{"compound": "AgFLi", "space_group": "C2/m, #12", "system": "superlattice, 2/2 stacking", "method": "PBEsol", "average distance from Ag to its 3 nearest neighbors [Å]": 2.700, "average distance from Li to its 3 nearest neighbors [Å]": 1.872}